crystal	symmetry	case	method	ML-potential V_Li hopping barrier E_mig for the easiest percolating pathway [eV]
tetragonal Li2HgSiSe4	I-42m, no. 121	ion: Li, by: vacancy, directions: 1	a learned potential (on structures that it relaxed and DFT didn't)	0.55